Computed values

SnTaSe2 (P63/mmc, #194) by PET-OMat-S (machine-learned potential) -> formation energy -0.6 eV atom⁻¹
In2RuZr6 (P-62m, #189) by r²SCAN -> formation energy -0.4 eV atom⁻¹
V2HfCaO8 (I-4m2, #119) by HSE06 -> formation energy -3.0 eV atom⁻¹
RuWV (P4/nmm, #129) by GGA-PBEsol -> formation energy -0.1 eV atom⁻¹
Pt3NiCo4W4Ti4 (Immm, #71) by GGA-PBEsol -> formation energy -0.3 eV atom⁻¹
TaNi3 (R-3m) by PET-OMat-S (machine-learned potential) -> formation energy -0.3 eV atom⁻¹
MgBaO2 (Pnma, #62) by WC (remark: doubtful: it includes the strain energy of another functional's geometry) -> formation energy -2.7 eV atom⁻¹
Sn3Ge2 (Imm2) by r²SCAN -> formation energy 0.1 eV atom⁻¹